1. Pb2HfTiO6 (P4/mmm, no. 123): r²SCAN+rVV10 (remark: doubtful: the differences between the cells may be largely numerical noise or rounding) directionally averaged hole effective mass (harmonic mean) 0.474 m0
2. L10 PtPd (P4/mmm, no. 123), -0.5% (001) biaxial strain: DFT (PBE) DOS within ~0.2 eV of E_F 1.787 states/eV per atom
3. CaAl2Si2-type BaCd2As2 (P-3m1, no. 164): PET-OMAD-S (machine-learned potential) atomic volume 26.8 Å³ per atom
4. Sn2S3Se (Ima2), -1% biaxial strain in the (001) plane: DFT (PBE) atomic volume 24.8 Å³ per atom
5. Y2InGaO6 (P-6m2, no. 187): SevenNet-0 (machine-learned potential) frequency of the lowest Γ-point optical mode (negative values denote imaginary frequencies) 65.79 cm-1
6. Ba2TiMoO6 (Fm-3m, no. 225), fixed Pb2TiMoO6 cell: DFT (r2SCAN) DOS within ~0.2 eV of E_F 0.339 states/eV per atom
7. TiMoN2O2 (C2/m, no. 12): GLLB-SC calculated energy gap 2.96 eV
8. Ag3VO4 (C2/c): PBE0 calculated lowest direct bandgap 3.187 eV